Simulation summary

SiCl3 adsorbed on Si-terminated Mo5Si3(110) by rev-vdW-DF2 (remark: some starts fell apart, so it may be short-lived) → q_Bader(ads) -0.41 e, adsorbate-induced work function change, one adsorbate per 1.01 nm² 0.39 eV, highest harmonic vibrational frequency of the adsorbate 485 1/cm
GaEt3 adsorbed on Ru(0001), with a full layer of H in fcc hollows, non-dissociative adsorption, θ = 0.99 nm⁻² by r²SCAN+rVV10 → total Bader charge summed over the adsorbate atoms, net of nuclear charge -0.04 e, adsorption-induced work function change -0.12 eV